Formula  Space group  Functional  Result  lab value
PtInGe  Cmce  DFT (r2SCAN)  mass density 11.13 g/cm³; formation energy with respect to competing phases 67 meV atom⁻¹; cohesive energy 4.39 eV/atom; DOS at EF 0.26 per eV per atom  -
SnAsTe3  R3m  r2SCAN+rVV10  mass density 6.41 g/cm³; formation energy with respect to competing phases 26 meV atom⁻¹; cohesive energy 2.90 eV/atom; DOS at EF 0.47 per eV per atom  -
PrGa₄  Imma  DFT (r2SCAN)  mass density 6.97 g/cm³; formation energy with respect to competing phases 58 meV atom⁻¹; DOS at EF 0.34 per eV per atom  -
NbCo2B  P21/c  DFT (r2SCAN)  mass density 8.54 g/cm³; formation energy with respect to competing phases 47 meV atom⁻¹; cohesive energy 5.90 eV/atom; DOS at EF 0.45 per eV per atom  -
Y₆C₃Te₂  R-3m  DFT (r2SCAN)  mass density 5.46 g/cm³; formation energy with respect to competing phases 31 meV atom⁻¹; cohesive energy 5.62 eV/atom; DOS at EF 0.26 per eV per atom  -
Cd₄ZnSe₅  R3m  r2SCAN+rVV10  mass density 5.56 g/cm³; formation energy with respect to competing phases 18 meV atom⁻¹; cohesive energy 2.78 eV/atom  -
black dioptase (CuSiO3)  R-3  r2SCAN+U  mass density 2.97 g/cm³; formation energy with respect to competing phases 36 meV atom⁻¹  -
AgZnGaTe3  Cm  DFT (r2SCAN)  mass density 5.77 g/cm³; formation energy with respect to competing phases 17 meV atom⁻¹; cohesive energy 2.73 eV/atom  -
Ca₉Mg₄Ni  P6₃/mmc  DFT (r2SCAN)  mass density 1.86 g/cm³; formation energy with respect to competing phases 14 meV atom⁻¹; cohesive energy 2.22 eV/atom; DOS at EF 0.93 per eV per atom  -
InSn4Te5  I4/m  DFT (r2SCAN)  mass density 6.39 g/cm³; cohesive energy 2.96 eV/atom; DOS at EF 0.262 per eV per atom  -
Hf₂MnZn  P4/mmm  DFT (r2SCAN)  mass density 11.83 g/cm³; formation energy with respect to competing phases 50 meV atom⁻¹; cohesive energy 4.52 eV/atom; DOS at EF 0.48 per eV per atom  -
La₃ZnSi₃  Cmcm  DFT (r2SCAN)  mass density 5.56 g/cm³; formation energy with respect to competing phases 118 meV atom⁻¹; cohesive energy 4.55 eV/atom; DOS at EF 0.49 per eV per atom  -
LaNi₂Sn₂  I4/mmm  DFT (r2SCAN)  mass density 7.88 g/cm³; formation energy with respect to competing phases 49 meV atom⁻¹; cohesive energy 4.48 eV/atom; DOS at EF 0.75 per eV per atom  -
CdIn₄As₄Se  R3m  r2SCAN+rVV10  mass density 5.60 g/cm³; formation energy with respect to competing phases 8 meV atom⁻¹; cohesive energy 3.11 eV/atom  -
TiCr₂AlC₂  P6₃/mmc  DFT (r2SCAN)  mass density 5.04 g/cm³; formation energy with respect to competing phases -8 meV atom⁻¹; cohesive energy 5.51 eV/atom; DOS at EF 0.37 per eV per atom  density 5.04 g/cm³ (ceramic)
LuFe₂Al₁₀  Cmcm  DFT (r2SCAN)  mass density 4.72 g/cm³; formation energy with respect to competing phases -6 meV atom⁻¹; cohesive energy 4.10 eV/atom; DOS at EF 0.28 per eV per atom  -
Zn₄BeS₅  I-4m2  r2SCAN+rVV10  mass density 3.91 g/cm³; formation energy with respect to competing phases 21 meV atom⁻¹; cohesive energy 3.61 eV/atom  -
CsCl-type NiSi  -  DFT (r2SCAN)  mass density 6.57 g/cm³; formation energy with respect to competing phases 239 meV atom⁻¹; cohesive energy 4.90 eV/atom; DOS at EF 0.21 per eV per atom  NiSi (orthorhombic, Pnma): density 5.97 g/cm³ (calculated from X-ray lattice constants)
Sc₅SbTe₄  I4/m  vdW-DF3-opt2  mass density 5.70 g/cm³; formation energy with respect to competing phases 49 meV atom⁻¹; DOS at EF 0.71 per eV per atom  -
weberite-type Dy₃TaO₇  C222₁  r2SCAN0  mass density 9.00 g/cm³; formation energy with respect to competing phases -15 meV atom⁻¹  -
Mg4CdTe5  P3m1  r2SCAN+rVV10  mass density 4.18 g/cm³; formation energy with respect to competing phases 1 meV atom⁻¹; cohesive energy 3.04 eV/atom  -
D019 Fe₃Ga  -  DFT (r2SCAN)  mass density 8.07 g/cm³; formation energy with respect to competing phases 38 meV atom⁻¹; cohesive energy 4.30 eV/atom; DOS at EF 0.49 per eV per atom  -
Ca₂TmTaO₆  Imm2  DFT (r2SCAN)  mass density 6.19 g/cm³; formation energy with respect to competing phases 152 meV atom⁻¹  -
LaCoTeO₆  P-31c  r2SCAN+U  mass density 6.01 g/cm³; formation energy with respect to competing phases -56 meV atom⁻¹  -
AgCd₂GaO₄  I-42m  DFT (r2SCAN)  mass density 6.53 g/cm³; formation energy with respect to competing phases 81 meV atom⁻¹; cohesive energy 3.64 eV/atom  -
ScGa(BO₃)₂  R-3  DFT (r2SCAN)  mass density 4.15 g/cm³; formation energy with respect to competing phases -1 meV atom⁻¹; cohesive energy 6.41 eV/atom  -
NbRu₆Al₅  Immm  DFT (r2SCAN)  mass density 8.43 g/cm³; formation energy with respect to competing phases -9 meV atom⁻¹; cohesive energy 5.91 eV/atom; DOS at EF 0.65 per eV per atom  -
Y₄PtAl₃  Pmm2  DFT (r2SCAN)  mass density 5.43 g/cm³; formation energy with respect to competing phases 33 meV atom⁻¹; DOS at EF 0.60 per eV per atom  -
Sc4TiN5  I4/m  DFT (r2SCAN)  mass density 4.54 g/cm³; formation energy with respect to competing phases 7 meV atom⁻¹; cohesive energy 6.60 eV/atom; DOS at EF 0.18 per eV per atom  -
BaAu3Zn2  Cmcm  DFT (r2SCAN)  mass density 10.95 g/cm³; formation energy with respect to competing phases -25 meV atom⁻¹; cohesive energy 3.10 eV/atom; DOS at EF 0.36 per eV per atom  -
Na₂Mg₂(SO₄)₃  P2₁3  DFT (r2SCAN)  mass density 2.70 g/cm³; formation energy with respect to competing phases 26 meV atom⁻¹; cohesive energy 4.60 eV/atom  -
NaGdPd₂F₈  I422  DFT (r2SCAN)  mass density 5.60 g/cm³; formation energy with respect to competing phases 27 meV atom⁻¹; cohesive energy 4.35 eV/atom  -